Formula, Case, Method, Remark, Valence band maximum below the vacuum level [eV]
GeCrTe3, isolated sheet, GGA-PBE, -, 4.96
GeBi2S2Te2, isolated sheet, GGA-PBE, doubtful, 5.64
ordered MoSe1.75S0.25, "isolated sheet, +2% biaxial strain in its plane", GGA-PBE, doubtful, 5.32
GeSb2SeTe3, "isolated sheet, +3.6% uniaxial strain in its plane, at right angles to a shortest lattice vector", PBE0@PBE, doubtful, 6.29
GST124 (GeSb2Te4), isolated sheet, GGA-PBE, doubtful, 4.56
BiSbSTe2, "sheet, +1% biaxial strain in its plane", PBE+SOC, -, 5.22
ordered InSe0.5S0.5, isolated sheet, r2SCAN+D3(BJ), doubtful, 6.53
bismuth(III) telluride (Bi2Te3), isolated sheet, r²SCAN, -, 5.66
hafnium disulphide (HfS2), isolated sheet, GGA-PBE, -, 6.40
PbSnS2, "isolated sheet, +0.75% biaxial strain in its plane", GGA-PBE, doubtful, 4.84
InB2N3, "sheet, +3% uniaxial strain in its plane, at right angles to a shortest lattice vector, other dimensions held", HSE, -, 5.95
ordered WS1.5Se0.5, isolated sheet, GGA-PBE, doubtful, 5.34
Bi2S3, "sheet, -2% biaxial strain in its plane", r²SCAN, -, 6.05
SnCdO2, sheet, revPBE+D3(BJ), doubtful, 3.44
CaH4MgO4, "isolated sheet, on the lattice of CaH4CdO4", GGA-PBE, -, 4.78
Pt3S3Te2Se, isolated sheet, HSE, doubtful, 5.52